Within r2SCAN, a (100)-oriented Rb$_2$BaSiO$_4$ surface in P2$_1$3 is found to have a surface energy of 0.57 J/m².
Al$_2$TaVN$_4$ in Pmmn was studied in DD-RSH-CAM with spin-orbit coupling, where its computed bandgap equals 1.26 eV.
Within HSE06, RbAgIn2Zr2F16 in P-1 is found to have a formation enthalpy of -3.12 eV atom⁻¹.
GeSi$_{19}$C$_{20}$ in P3m1 was studied in HSE06, where its computed bandgap equals 3.10 eV.
V$_5$WO$_{12}$ in Cmmm was studied in r2SCAN, where its bulk modulus K equals 239 GPa.
SrAg$_2$SiS$_4$ in I$\bar{4}$2m was studied in r2SCAN+rVV10, where its net magnetization equals 0.00 μB/atom.
VO(AsO$_4$) in P4$_2$/mbc was studied in r2SCAN+rVV10, where its net magnetization equals 0.00 μB/atom.
Within r2SCAN, Hf$_2$GaC in R$\bar{3}$m is found to have a formation enthalpy of -0.82 eV atom⁻¹.
MgSi$_2$O$_5$ in Pbcn was studied in r2SCAN, where its atomic volume equals 11.9 Å³/atom.
Cu$_3$HfO$_4$ in C2/m was studied in r2SCAN, where its bulk modulus K equals 92 GPa.
a (10$\bar{1}$0)-oriented Si$_9$O$_{17}$ surface in P3$_1$ was studied in r2SCAN (remark: may be polar), where its surface energy equals 1.76 J/m².
a (110)-oriented NaAlGeO$_4$ surface in I$\bar{4}$ was studied in r2SCAN, where its surface energy equals 1.69 J/m².
Within r2SCAN, a (02$\bar{2}$7)-oriented Rb$_2$Ba$_2$Ca$_3$H$_{12}$ surface in R$\bar{3}$ is found to have a VBM depth below vacuum of 3.82 eV.
Cu$_4$Ga$_3$IrTe$_8$ in P$\bar{4}$ was studied in r2SCAN, where its shear modulus G equals 18 GPa and its modulus of elasticity equals 48 GPa.
CsPaO$_3$ in Pm$\bar{3}$m was studied in PBEsol, where its atomic volume equals 17.1 Å³/atom.
ZnMo$_2$O$_4$ in Fd$\bar{3}$m was studied in HSE06, where its atomic volume equals 11.6 Å³/atom.
CaZrO$_3$ in R3c was studied in G0W0 with spin-orbit coupling, where its computed bandgap equals 6.70 eV.
Experiment gives Au (fcc, Fm-3m) a shear modulus of 28 GPa (polycrystal) and a Young's modulus of 80 GPa (293 K). Within r2SCAN+rVV10, Au in R$\bar{3}$ is found to have a shear modulus G of 12 GPa and a modulus of elasticity of 36 GPa.
Y$_3$CuSiS$_7$ in P6$_3$ was studied in r2SCAN, where its shear modulus G equals 38 GPa and its modulus of elasticity equals 97 GPa.
a (10$\bar{1}$0)-oriented BaHfTe$_2$ surface in P6$_3$/mmc was studied in r2SCAN+rVV10, where its E$_{vac}$ − E$_F$ equals 2.89 eV.
Within r2SCAN, a (010)-oriented NaBiCd$_4$O$_4$(BO$_3$)$_2$ surface in Pnma is found to have a surface energy of 0.84 J/m².
The (11-20) surface of NiPtSn in P63/mmc (no spin) was studied in r2SCAN, where its surface energy equals 1.12 J/m².
ScGaS$_3$ in Cmc2$_1$ was studied in r2SCAN, where its formation enthalpy equals -1.50 eV atom⁻¹.
Within r2SCAN, the (11-21) surface of Cu5Si in P-62m is found to have a surface energy of 1.48 J/m².